First-principles data

PBEsol predicts that ZnHg2Cd2Se2S3 in Cm, #8 has an excess enthalpy over a mechanical mixture of Cm Cd2Hg2ZnS5 and Cm Cd2Hg2ZnSe5 of -0.829 meV/atom.